## gaseous AsBr2
PBE0-D3(BJ) results
coordination bond length As-Br, central atom to ligand: 2.312 Å
partial charge on the central As from IAO population analysis: 0.36 e
q_Bader(As), central atom: 0.72 e